| formula | symmetry | system | theory | remark | result |
|---|---|---|---|---|---|
| Zn2Al2S5 | C2 | - | a fit to the RPA's screening (on r2SCAN's bands) | - | inverse range of the screening 1.26 Å⁻¹ |
| MgCd$_2$Te$_3$ | #9 | - | HSE | - | calculated band gap 2.07 eV |
| Sb$_4$Se$_3$ | #166 | - | r2SCAN+rVV10 | - | bulk modulus 36 GPa |
| Ti$_3$Ru | #71 | (010) surface | r²SCAN | - | work function 4.49 eV |
| Mg$_2$Sn$_2$As$_3$P | #5 | - | DD-RSH-CAM with spin-orbit coupling | - | calculated excess of the least direct gap over the band gap by DD-RSH-CAM 0.00 eV |
| NbTe$_5$ | #63 | - | r²SCAN | - | largest atomic moment 0.65 μB; magnetisation 0.00 T; size of the spin polarisation at Fermi level 0.00 %; lead of parallel spins over the best other order -44 meV per magnetic atom |
| ZrTi$_2$O$_6$ | #60 | - | TASK | - | calculated band gap 4.00 eV |
| KCu$_2$TaSe$_4$ | #40 | - | HSE | - | calculated least direct gap 2.57 eV; calculated band gap with spin-orbit coupling 2.53 eV |
| ScRhAl | #107 | - | r²SCAN | - | shear modulus 61.4 GPa; Young's modulus 158 GPa |
| K$_2$Pb$_2$Ge$_2$O$_7$ | #147 | neutral O monovacancy, O-rich conditions | r²SCAN | - | formation energy 3.46 eV |
| L12 MnZn3 | Pm-3m | (111) surface | r²SCAN | on (111), next to Mn and Zn | energy of H2O's fragments side by side in r2SCAN -0.45 eV |
| La$_3$RhSb | #62 | - | r2SCAN+rVV10 | - | shear modulus 25 GPa; Young's modulus 64 GPa |